{"compound": "Mn-Fe-Ni-Pt compound MnFeNi2Pt4", "space_group": "No. 139", "method": "PET-OMat-S (machine-learned potential)", "θD from the mean sound velocity [K]": 336.9}
{"compound": "titanium vanadium molybdenum oxide (TiVMo2O8)", "space_group": "No. 2", "method": "CHGNet 0.3.0 (machine-learned potential)", "remark": "doubtful: it relaxed to a cell whose proportions differ from the given one's by over 8%", "θD from the mean sound velocity [K]": 455.1}
{"compound": "cadmium mercury selenide (Cd4HgSe5)", "space_group": "No. 44", "method": "Stillinger-Weber (force field)", "θD from the mean sound velocity [K]": 233.3}
{"compound": "Cs2CrFeCl6", "space_group": "C2/m", "method": "SevenNet-l3i5 (machine-learned potential)", "θD from the mean sound velocity [K]": 125.9}